| formula | case | theory | remark | result |
|---|---|---|---|---|
| beta-Si₃N₄ | carbon atom occupying a silicon lattice site (C_Si), defect charge -2, C in a relaxed off-site position, scattering by free carriers excluded, 1e20 defects per cm³, mean over crystal directions | r2SCAN + T-matrix and Boltzmann transport | this method missed its lab check on dopants that give free carriers; the defect's scattering is probably a little low; this method makes the pure crystal's conductivity far too high | defect contribution to the thermal resistivity at 300 K 3.9 m K/kW |
| hydroxylated WZ ZnO(10-10) (per nm²: 3.0 terminal OH, 3.0 μ-OH, 3.0 H₂O) | band of the Zn-O stretch of OH bonded to Zn (mixed with the torsion of OH bonded to Zn; 4 modes per cell), slab model with a cell area of 1.3 nm² | rev-vdW-DF2 | not checked against measurements | IR intensity per cell with the field normal to the surface 39 km/mol |